DFT results

r2SCAN meta-GGA run on eta-carbide-type Ti₄Co₂O finished: largest site-resolved magnetic moment = 0.99 Bohr magnetons, net magnetization = 0.00 T, magnitude of the spin polarisation P at the Fermi energy = 0.00 %, energy gain of the FM state over the most stable alternative spin configuration = -13 meV per magnetic atom
r2SCAN meta-GGA run on DyNi₂Si (dysprosium nickel silicide) (R3̄m) finished: formation energy per atom = -0.71 eV/atom
r²SCAN+rVV10 run on Ni(001) on CaSnO3(001) (orthorhombic perovskite structure) finished: interfacial distance = 1.11 Å
r²SCAN+rVV10 run on film of cubic strontium sulfide (100) on cubic silicon (100) finished: shortest interfacial contact distance = 2.28 Å, interface dipole (ID) = -2.15 eV